Simulation summary

Q: What does DFT-LDA give for the (110) surface of Hf5CN4 (space group C2/m) (12.1 Å film) (remark: doubtful: it includes the strain energy of another functional's geometry)?
A: The surface energy is 3.34 J/m2.

Q: What does PET-OMat-S (machine-learned potential) give for the Ca3Mg2Ag(110) surface (space group #123) (slab thickness = 7.9 Å)?
A: The surface energy is 0.50 J/m2.

Q: What does HSE06 hybrid DFT give for the (001) surface of Hf2NiC (space group Cmcm) (6.7 Å film) (remark: doubtful: it includes the strain energy of another functional's geometry)?
A: The surface energy is 2.59 J/m2.

Task: estimate the HSE06 hybrid DFT result for the (010) surface of TaMoN (space group Cm) (4.4 Å film) (remark: doubtful: it includes the strain energy of another functional's geometry).
Answer: surface energy 2.68 J/m2

Q: What does SG4 give for the Ba2IrO3(010) surface (space group #71) (slab thickness = 8.0 Å) (remark: doubtful: it includes the strain energy of another functional's geometry)?
A: The surface energy is 0.92 J/m2.

Task: estimate the r2SCAN+rVV10 result for the MnAu2Ag6(001) surface (space group #12) (slab thickness = 12.1 Å).
Answer: surface energy 1.28 J/m2

Task: estimate the EAM (force field) result for the Ti3Co2Au3(10-10) surface (space group #189) (slab thickness = 11.8 Å).
Answer: surface energy 1.51 J/m2

Task: estimate the HSE06 hybrid DFT result for the (100) surface of LaFeCN (space group P4/nmm) (9.0 Å film) (remark: doubtful: it includes the strain energy of another functional's geometry).
Answer: surface energy 1.74 J/m2

Q: What does MACE-MPA-0 (machine-learned potential) give for the LaSc2Ga4(100) surface (space group #71) (slab thickness = 8.1 Å)?
A: The surface energy is 1.11 J/m2.

Q: What does DFT (PBEsol) give for the SrTiF6(001) surface (space group #225) (slab thickness = 12.8 Å)?
A: The surface energy is 0.26 J/m2.

Task: estimate the PET-OMAD-S (machine-learned potential) result for the (110) surface of BaLa3 (space group P4/mmm) (5.2 Å film).
Answer: surface energy 0.45 J/m2

Q: What does DFT (PBEsol) give for the MgZr4Rh5(101) surface (space group #123) (slab thickness = 12.7 Å)?
A: The surface energy is 2.27 J/m2.

Task: estimate the optPBE-vdW result for the Mg2Nb2O7(010) surface (space group #12) (slab thickness = 8.7 Å) (remark: doubtful: it includes the strain energy of another functional's geometry).
Answer: surface energy 0.82 J/m2

Task: estimate the r2SCAN meta-GGA result for the Nb2AsP(010) surface (space group #44) (slab thickness = 5.1 Å).
Answer: surface energy 2.49 J/m2

Task: estimate the MACE-MPA-0 (machine-learned potential) result for the (100) surface of Ba2TbNbO6 (space group I4/m) (5.9 Å film).
Answer: surface energy 0.82 J/m2

Q: What does r2SCAN meta-GGA give for the AgCuIn2Te4(100) surface (space group #121) (slab thickness = 9.5 Å)?
A: The surface energy is 0.69 J/m2.